DFT results

[HSE] SnGe₃S₂TeSe in Pm, No. 6, 1:1 superlattice: calculated E_gap = 0.67 eV
[GGA-PBEsol] Ru₂RhNiAl₄ in Pmm2, No. 25: average DOS within approximately ±0.4 eV of the Fermi level = 0.320 states/eV per atom